Computed values

formula; system; method; remark; E_B(Si 2p, with defect) − E_B(Si 2p, same atom without defect) [eV]
SiO2-covered Si(001); "Si atom (bonded to 3 O at 1.61 to 1.64 Å and 1 N at 1.71 Å; bonded to the added N; 3.2 Å into the amorphous SiO2 from the interface) at a Si dangling bond (backed by three O) with added NH2 (charge 0; 2.7 Å into the amorphous SiO2 from the interface) in a stack"; HSE06 ΔSCF; "atoms' shifts narrowly missed their lab check; one small model of the interface; the frozen core made Si's shifts 12% too large in test molecules"; 0.25